Simulation summary

Task: estimate the r2SCAN meta-GGA result for Ag2PdO2 (silver palladium oxide) (C2/m).
Answer: theoretical widest gap near the Fermi level 0.757 eV and theoretical gap between filled and empty levels 0.757 eV

Q: What does HSE06+D3(BJ) give for a Si substitutional on Sb (site 3 of 4) in Sb2S3 (P-1) (substituted fraction x = 1/16) (remark: doubtful: it includes the strain energy of another functional's geometry)?
A: The substitution energy is 0.29 eV.

Q: What does r2SCAN meta-GGA give for a (100) slab of CeCu2Si2 (cerium copper silicide) (I4/mmm) (thickness t = 6.0 Å)?
A: The surface energy is 1.74 J/m².

Q: What does DFT-LDA give for a (11-20) slab of Fe-Co-Ni compound Fe2CoNi (R3m) (thickness t = 6.2 Å) (remark: doubtful: the cells may differ in a second way, such as a distortion that only some of them made, so their differences needn't come from the stated change)?
A: The density of states within about 0.2 eV of the Fermi level is 1.172 states/eV per atom and the spin polarisation near the Fermi level is -64.78 %.

Task: estimate the DFT (PBEsol) result for a (100) slab of Fe-Ir compound Fe2Ir (C2/m) (thickness t = 12.5 Å).
Answer: net moment 1.58 μB per atom

Task: estimate the r2SCAN meta-GGA result for a Mn substitutional on Sn in Ti-Sn compound Ti5Sn3 (P6_3/mcm) (substituted fraction x = 1/12).
Answer: lattice constant a 8.001 Å, lattice constant c 5.407 Å, mean distance from the doped site to its 11 nearest neighbours 2.778 Å and change in volume per atom -1.403 %

Task: estimate the r2SCAN meta-GGA result for a Te substitutional on Br in RbBrF2 (P6_3/mmc) (substituted fraction x = 1/8).
Answer: net spin moment of the cell 1.001 μB

Task: estimate the AM05 result for the Sc-Pd-Zn compound ScPd5Zn4 (P4/mmm) (remark: doubtful: it includes the strain energy of another functional's geometry).
Answer: energy of formation -0.63 eV per atom

Task: estimate the BEEF-vdW result for Sr2LaFe3O9 (strontium lanthanum iron oxide) (P-3m1).
Answer: theoretical band gap 0.00 eV

Q: What does r2SCAN meta-GGA give for the Co-Ni-Cu compound CoNi3Cu2 (Pmn2_1) (remark: without LO-TO splitting)?
A: The top optical phonon is 293 cm⁻¹.

Q: What does rev-vdW-DF2 give for a Pt substitutional on Ru in Ru2GaB (ruthenium gallium boride) (C2/c) (substituted fraction x = 1/12) (remark: doubtful: it includes the strain energy of another functional's geometry)?
A: The substitution energy is 0.21 eV.

Q: What does SCAN+rVV10 give for a S substitutional on Sb (next to 3 Al and 1 In) in Al3In4P5Sb2 (Cm) (substituted fraction x = 1/4)?
A: The theoretical widest gap near the Fermi level is 0.335 eV and the theoretical gap between filled and empty levels is 0.000 eV.